| Crystal | System | Method | Remark | Result |
|---|---|---|---|---|
| elementary step MoO(OH)I2* + H* → MoOI2* + H2O* on Mo(111) | - | harmonic transition-state theory on optB88-vdW//rev-vdW-DF2 | the same calculation in rev-vdW-DF2 missed its lab check on barriers; a bond is so stretched that an adsorbate may be little more than its pieces; the barrier may be far too high, as the path may not begin at the reactant's lowest pose; probably too high; only an estimate, as no saddle converged | log10 of the backward rate constant in s⁻¹ (300 °C, per site at unit coverages) 2.4 |
| elementary step SiIN(CH3)2* → SiN(CH3)2* + I* on Si-terminated MoSi2(10-11) (hexagonal phase) | - | harmonic transition-state theory on rev-vdW-DF2 | this method missed its lab check on barriers; the surface itself rearranges; the saddle has no imaginary mode on a rigid slab | log10 of the backward rate constant in s⁻¹ (300 °C, per site at unit coverages) 4.1 |
| HCl* + O* → OH* + Cl* on the Si-terminated PtSi(011) surface (b < a < c) | - | harmonic transition-state theory on RPBE//rev-vdW-DF2 | no saddle, as the path falls straight to the products | log10 of the backward rate constant in s⁻¹ (300 °C, per site at unit coverages) -6.7 |
| reaction SiI* → I* + Si* on Si/Ti-terminated C54-TiSi2(131) (axes a < b < c) | - | harmonic transition-state theory on RPBE//rev-vdW-DF2 | - | log10 of the backward rate constant in s⁻¹ (300 °C, per site at unit coverages) -0.4 |
| the reaction CH3CH(CH3)NCCHNC(C)CH3* → CH3CH(CH3)NCCHN* + CH3CC* on Al/Co-terminated CoAl(110) | - | harmonic transition-state theory on r²SCAN+rVV10//rev-vdW-DF2 | the same calculation in rev-vdW-DF2 missed its lab check on barriers; the energy of spin polarization is rev-vdW-DF2's; the program warned about an electronic state; the slab's lower magnetic state isn't used | log10 of the backward rate constant in s⁻¹ (300 °C, per site at unit coverages) 3.9 |
| CCN* dissociation into CN* and C* on the Ni/Si-terminated NiSi(111) surface | - | harmonic transition-state theory on optB88-vdW//rev-vdW-DF2 | the same calculation in rev-vdW-DF2 missed its lab check on barriers; the surface itself rearranges | log10 of the backward rate constant in s⁻¹ (300 °C, per site at unit coverages) 0.5 |
| surface decomposition of CO2* to CO* + O* on the Si termination of NiSi2(111) | - | harmonic transition-state theory on RPBE//rev-vdW-DF2 | - | log10 of the backward rate constant in s⁻¹ (300 °C, per site at unit coverages) 10.2; log10 of the reaction probability per collision from the gas (300 °C) -11.4 |
| surface decomposition of MoOCl4* to MoCl4* + O* on the Si termination of Mo5Si3(110) | - | harmonic transition-state theory on r²SCAN+rVV10//rev-vdW-DF2 | the same calculation in rev-vdW-DF2 missed its lab check on barriers; a bond is so stretched that an adsorbate may be little more than its pieces; it probably has a faster way to split; further bonds break past the saddle | log10 of the backward rate constant in s⁻¹ (300 °C, per site at unit coverages) 0.5 |
| reaction Ti(CH3CH(CH3)OH)(CH3CH(CH3)O)N* → Ti(CH3CH(CH3)O)N* + CH3CH(CH3)OH* on N/Ti-terminated TiN(100) | - | harmonic transition-state theory on RPBE//rev-vdW-DF2 | a lower minimum than the products' lies just after the saddle | log10 of the backward rate constant in s⁻¹ (300 °C, per site at unit coverages) 11.0 |
| splitting of surface-bound OH into adsorbed hydrogen and oxygen atoms on Si-terminated NbSi2(10-12) | - | harmonic transition-state theory on optB88-vdW//rev-vdW-DF2 | the same calculation in rev-vdW-DF2 missed its lab check on barriers; the surface itself rearranges | log10 of the backward rate constant in s⁻¹ (300 °C, per site at unit coverages) -0.7 |
| surface reaction H2(ad) → 2 H(ad) on Ru(0001) with coadsorbed C2H5 (5.9 nm⁻²) | 1.02 nm² cell | harmonic transition-state theory on optB88-vdW//rev-vdW-DF2 | the same calculation in rev-vdW-DF2 missed its lab check on clean surfaces' barriers; getting through the layer probably has a higher barrier; no saddle, as the path falls straight to the products | log10 of the backward rate constant in s⁻¹ (300 °C, per site at unit coverages) 6.2; log10 of the reaction probability per collision from the gas (300 °C, if the layer doesn't block it) -0.7 |
| surface decomposition of SiF3* to SiF2* + F* on the Si termination of TaSi2(10-12) | - | harmonic transition-state theory on r²SCAN+rVV10//rev-vdW-DF2 | the same calculation in rev-vdW-DF2 missed its lab check on barriers; a lower minimum than the products' lies just after the saddle | log10 of the backward rate constant in s⁻¹ (300 °C, per site at unit coverages) 13.1 |
| reaction Al(N(CH3)2)2* → Al(N(CH3)2)* + N(CH3)2* on Al-terminated θ-CuAl2(001) precovered with 13.7 O per nm² | 1.46 nm² cell | harmonic transition-state theory on RPBE//rev-vdW-DF2 | the surface itself rearranges; the layer rearranges into a lower form than its reference; the layer has a lower arrangement that the search missed; the saddle has no imaginary mode on a rigid slab; may include a further rebuilding of the surface; may be too fast, as any rise to the separated fragments isn't counted | log10 of the backward rate constant in s⁻¹ (300 °C, per site at unit coverages) 6.7 |
| loss of one Cl atom from adsorbed SiHCl3 to the Rh(211) surface, leaving SiHCl2* and Cl* | - | harmonic transition-state theory on RPBE//rev-vdW-DF2 | it probably has a faster way to split; the saddle is mainly another motion than the bond's breaking; further bonds break past the saddle | log10 of the backward rate constant in s⁻¹ (300 °C, per site at unit coverages) -4.6; log10 of the reaction probability per collision from the gas (300 °C) -6.7 |
| BN* + * → B* + N* on Co/Si-terminated CoSi(100), with * a surface site | - | harmonic transition-state theory on r²SCAN+rVV10//rev-vdW-DF2 | the same calculation in rev-vdW-DF2 missed its lab check on barriers; the energy of spin polarization is rev-vdW-DF2's; the saddle has no imaginary mode on a rigid slab; the slab's lower magnetic state isn't used | log10 of the backward rate constant in s⁻¹ (300 °C, per site at unit coverages) 8.7 |
| the reaction N(CH3)2* → CH3NCH2* + H* on Si-terminated tetragonal WSi2(112) | - | harmonic transition-state theory on r²SCAN+rVV10//rev-vdW-DF2 | the same calculation in rev-vdW-DF2 missed its lab check on barriers; the surface itself rearranges | log10 of the backward rate constant in s⁻¹ (300 °C, per site at unit coverages) 5.2 |